First-principles data

Li<sub>8</sub>PoTe<sub>3</sub> in Pm-3m, #221 / r2SCAN+rVV10 / ΔH<sub>mix</sub> relative to Li<sub>2</sub>Po (Fm-3m) and Li<sub>2</sub>Te (Fm-3m): 2.525 meV per atom